Ga4AlAs5 [I-4]
functional: PET-OMat-S (machine-learned potential)
remark: without LO-TO splitting
highest Γ-point phonon frequency: 334 1/cm